{"formula": "PtS2", "case": "Fe substituting for Pt in a sheet, 25% Fe", "xc": "TASK", "total magnetic moment per cell [Bohr magnetons]": 2, "largest local spin magnetic moment μ_spin [Bohr magnetons]": 2.452}